{"compound": "BaSnO3 perovskite", "system": "(001) film at 0% biaxial strain, space group Pm-3m, pseudocubic axes a ≤ b", "method": "PBEsol on r²SCAN+rVV10 geometries", "remark": "not checked against measurements", "mean Born effective charge Z*aa of O [e]": -2.40, "mean Born effective charge Z*bb of O [e]": -2.40, "mean oxygen Born dynamical charge along c [e]": -2.41}
{"compound": "gaseous Ru(Me-amd)2", "system": "name: bis(N,N'-dimethylacetamidinato)ruthenium", "method": "B2GP-PLYP-D3(BJ)//ωB97X-D3(BJ)", "remark": "not checked against measurements; the double hybrid and the other functionals disagree; spin-contaminated; an electronic state is unsure; more diffuse functions might bind the anion more", "adiabatic electron affinity Eea [eV]": -0.46}
{"compound": "step N2H4* + F* → NH2NH* + HF* on Mo(110) with a preadsorbed F coverage of 10.7 nm⁻²", "system": "1.12 nm² cell", "method": "optB88-vdW//rev-vdW-DF2", "remark": "the same calculation in rev-vdW-DF2 missed its lab check on clean surfaces' barriers; an adsorbed state may be short-lived; the layer has a lower arrangement that the search missed; the layer rearranges into a higher form than its reference, and a lower one may exist", "ETS − E(separately adsorbed products) [eV]": 0.78}
{"compound": "amorphous Al2O3 with 7.2 OH/nm²", "system": "reaction O-H* + Ru(cymene)(chd) → O-Ru(chd)(cymene·H)* (Ru(cymene)(chd) = (1,3-cyclohexadiene)(p-cymene)ruthenium), 1.11 nm² cell, gas at 10 Pa", "method": "transition-state theory on r²SCAN+rVV10", "remark": "this method missed its lab check on sticking probabilities; a lower path may exist; an approximate top, which may be no true saddle; crowded by its periodic images; includes a surface proton's move; one patch of a glass that a learned potential made; the product can fall back, so it assumes a further step that takes 1 s; the slab has a lower form", "log10(r_net / s⁻¹) per site at 150 °C, competing reactions neglected": -16.3, "log10(r_net / s⁻¹) per site at 250 °C, competing reactions neglected": -16.1, "log10(r_net / s⁻¹) per site at 350 °C, competing reactions neglected": -16.1, "log10(r_net / s⁻¹) per site at 450 °C, competing reactions neglected": -16.0}
{"compound": "gaseous RuF(CO)", "system": "name: carbonylfluororuthenium", "method": "binary-encounter-Bethe (BEB) theory on Hartree-Fock orbitals with an ωB97M-V threshold", "remark": "not checked against measurements; its ionization threshold is unsure; Hartree-Fock's electronic state may differ from DFT's", "total electron-impact ionization cross section at 10 eV [Å²]": 0.0700, "total electron-impact ionization cross section at 12 eV [Å²]": 0.367, "total electron-impact ionization cross section at 15 eV [Å²]": 0.974, "total electron-impact ionization cross section at 20 eV [Å²]": 2.47, "total electron-impact ionization cross section at 30 eV [Å²]": 5.04, "total electron-impact ionization cross section at 50 eV [Å²]": 7.44}
{"compound": "Σ = 17 [001] symmetrical tilt boundary on the (410) plane of b.c.c. Nb", "method": "DFT-r2SCAN", "remark": "may depend on the cell's size", "maximum interstitial hole radius (hole center to nearest nucleus) [angstrom]": 2.33}
{"compound": "bare W(110)", "system": "full inhibitor layer of methanethiol (bound by MeSH → CH3S* + ½ H2), 1.48 nm² cell, 8.1 molecules per nm²", "method": "r²SCAN+rVV10", "remark": "its electronic state is in doubt", "average S-W distance in the surface bonds [angstrom]": 2.52, "mean qB of the largest adsorbed fragment of each molecule [e]": -0.59, "change in the cell's dipole moment from the uninhibited surface (positive if its positive end points outward) [e Å]": 1.88}
{"compound": "clean NiAl(110)", "system": "surface Al atom (bonded to 6 Ni and 4 Al, and to Br of the adsorbate; level with the adsorbate-free surface's top heavy atom) beside adsorbed atomic Br, coverage 1.08 per nm²", "method": "r²SCAN ΔSCF on r²SCAN+rVV10 geometries", "remark": "its lab check passed, but had no case like this; its calibration, in a metal, may not carry over", "aluminum 2p3/2 electron binding energy below the Fermi level after calibration against a single experimental peak [eV]": 72.81}
{"compound": "a single Rh adatom on Rh(111) with Ti in a quarter of its top layer", "method": "DFT-PBEsol", "remark": "not checked against measurements; the added element's arrangement is assumed", "activation energy for adatom hopping along the easiest direction [eV]": 0.487}
{"compound": "amorphous InGaZnO_x (In/Ga/Zn molar ratio 4/2/3)", "system": "Zn atom (bonded to 5 O at 1.99 to 2.14 Å), defect-free, quenched sample 1", "method": "r²SCAN with semicore states", "remark": "such values missed their lab check; a learned potential made the glass", "C_Q (e²qQ/h) of ⁶⁷Zn [MHz]": -10.1}
{"compound": "Mo(C6H6)2(a) → Mo(C6H6)(a) + C6H6(a) at the Si-terminated Mo3Si(110) surface", "method": "rev-vdW-DF2", "remark": "this method missed its lab check; the path may rise further; only an estimate, as no saddle converged", "Ea from the adsorbed reactant [eV]": 2.25, "apparent activation barrier, referenced to the gas-phase reactant [eV]": 1.27}
{"compound": "the aqueous cleavage of the Si-Si bond of SiH(SiH3)2-SiH3 (a cluster model of silicon) by H2F3⁻", "system": "3 further explicit waters, etchant at 1 mol/L, associative path", "method": "LC-ωPBE-D3(BJ)/SMD//B3LYP-D4", "remark": "this method missed its lab check", "effective activation Gibbs energy at 25 °C (maximum rise above the lowest preceding minimum, reactants included) [kJ mol⁻¹]": 128.8, "decadic logarithm of the Eyring–Polanyi rate per bond in s⁻¹ at 25 °C with etchant at 1 mol dm⁻³": -9.8}
{"compound": "oxygen vacancy in amorphous Ga–Zn–O (Ga:Zn = 1:1)", "system": "162-atom sample no. 1", "method": "HISS", "remark": "a learned potential made the glass; not checked against measurements", "Ec − E(+2/0), lowest-energy site for each charge state [eV]": 0.28}
{"compound": "lone iridium atom adsorbed on the (110) plane of its own fcc crystal (Ir)", "system": "ideal cut", "method": "RPBE", "remark": "the same calculation in r2SCAN missed its lab check", "migration energy barrier in the [-110] direction [eV]": 0.92, "Ea (E_f + Em) for diffusion along [-110] [eV]": 1.47, "activation energy for migration across [-110] [eV]": 0.92, "Q (E_form + E_mig, diffusion ⊥ [-110]) [eV]": 1.47}
{"compound": "wurtzite AlN with Li on 16.7% of the cation sites and P on 16.7% of the cation sites", "system": "stress-free, one quasi-random Al32Li8P8N48 cell, single domain", "method": "DFT-r2SCAN", "remark": "not checked against measurements", "piezoelectric tensor element e33 [C m⁻²]": 1.52, "piezoelectric tensor element e31 [C m⁻²]": -0.25, "piezoelectric tensor element e15 [C m⁻²]": -0.17, "effective piezoelectric stress coefficient e31,f of a clamped film [C m⁻²]": -0.75}
{"compound": "reactant complex (RC) for the ligand-exchange reaction IrF6 + Al(CH3)3 → Ir(CH3)F5 + Al(CH3)2F in the gas phase", "system": "quartet", "method": "ωB97M-V//ωB97X-D3(BJ)", "remark": "not checked against measurements; strong spin-orbit coupling is left out", "relative enthalpy at 298 K (vs. separated reactants) [kJ mol⁻¹]": -218.9}